| Formula | Space group | Functional | Remark | Relative total energy (Pm-3m phase taken as zero) [meV per atom] |
|---|---|---|---|---|
| Ni3Sn-type Ti3In | - | DFT-HSE06 | doubtful: it includes the strain energy of another functional's geometry | -32.22 |
| KTaO3 | No. 65 | WC | doubtful: it includes the strain energy of another functional's geometry | 40.83 |
| Pd3Au | No. 139 | LAK | - | 0.21 |
| PtPd3 | No. 139 | LDA (VWN) | doubtful: it includes the strain energy of another functional's geometry | 6.24 |